Cs₄SSe [#166], nitrogen atom occupying a sulfur lattice site (N(S)), substitution level 1/4 / DFT-PBEsol / M_tot per cell 1 Bohr magnetons / maximum atom-resolved spin moment 0.937 Bohr magnetons
FrCoBr₃ [#194], neutral bromine vacancy (V(Br)), calculated in a cell of 30 atoms / DFT-r2SCAN / M_tot per cell 17 Bohr magnetons / maximum atom-resolved spin moment 2.509 Bohr magnetons
AgNCO [#11], bismuth atom occupying a carbon lattice site (Bi(C)), substitution level 1/8 / DFT-r2SCAN / M_tot per cell 1 Bohr magnetons / maximum atom-resolved spin moment 0.642 Bohr magnetons
TiCu₂ [#227], manganese atom occupying a copper lattice site (Mn(Cu)), substitution level 1/16 / DFT-HSE06 (remark: doubtful) / M_tot per cell 22.84 Bohr magnetons
lithium niobate-type MgTiO₃, sodium atom occupying a titanium lattice site (Na(Ti)), substitution level 1/8 / LAK / M_tot per cell 3 Bohr magnetons / maximum atom-resolved spin moment 0.628 Bohr magnetons
orthorhombic MgGeN₂, cobalt atom occupying a germanium lattice site (Co(Ge)), 25% Co doping / mBJ / M_tot per cell 5 Bohr magnetons / maximum atom-resolved spin moment 3.065 Bohr magnetons
La₂TaN₃O [#71], neutral nitrogen vacancy (V(N)) (next to 2 Ta), calculated in a cell of 35 atoms / DFT-HSE06 (remark: doubtful) / M_tot per cell 0.250 Bohr magnetons / maximum atom-resolved spin moment 0.025 Bohr magnetons
Ba₃ScIr₂O₉ [#164], potassium atom occupying a barium lattice site (K(Ba)) (site 1 of 2), substitution level 1/6 / HSE03 / M_tot per cell 7 Bohr magnetons / maximum atom-resolved spin moment 1.045 Bohr magnetons
Ruddlesden–Popper Sr₃Ti₂O₇ [#139], potassium atom occupying a strontium lattice site (K(Sr)) (12-fold site), substitution level 1/6 / DFT-PBEsol / M_tot per cell 0.992 Bohr magnetons / maximum atom-resolved spin moment 0.148 Bohr magnetons
AlBP₂ [#31], zinc atom occupying an aluminum lattice site (Zn(Al)), substitution level 1/8 / DFT-PBEsol (remark: doubtful) / M_tot per cell 0.201 Bohr magnetons / maximum atom-resolved spin moment 0.015 Bohr magnetons
Rb₂ReCl₆ [#225], neutral helium at an interstitial site (Heᵢ), calculated in a cell of 36 atoms / r2SCAN+D3(BJ)-ATM (remark: not the ground state) / M_tot per cell 12 Bohr magnetons / maximum atom-resolved spin moment 2.065 Bohr magnetons
MnGa₂O₄ [#82], lead atom occupying a gallium lattice site (Pb(Ga)) (site 2 of 2), substitution level 1/10 / DFT-r2SCAN / M_tot per cell 24 Bohr magnetons / maximum atom-resolved spin moment 4.198 Bohr magnetons
SrN₆ [#70], oxygen atom occupying a nitrogen lattice site (O(N)) (3-fold site), substitution level 1/36 / DFT-PBEsol / M_tot per cell 1 Bohr magnetons / maximum atom-resolved spin moment 0.185 Bohr magnetons
MgCd₆Te₇ [#8], antimony atom occupying a cadmium lattice site (Sb(Cd)) (site 3 of 3), substitution level 1/12 / PBEsol+D3(BJ) / M_tot per cell 1 Bohr magnetons / maximum atom-resolved spin moment 0.550 Bohr magnetons
NaBa3Ru2O9 [P63/mmc], Mn substituting for Ru, 1 in 4 / DFT-r2SCAN (remark: not the ground state) / M_tot per cell 9 Bohr magnetons / maximum atom-resolved spin moment 2.047 Bohr magnetons
CdI₂, silver atom occupying a cadmium lattice site (Ag(Cd)) in a sheet, substitution level 1/16 / r2SCAN+rVV10 / M_tot per cell 1 Bohr magnetons / maximum atom-resolved spin moment 0.175 Bohr magnetons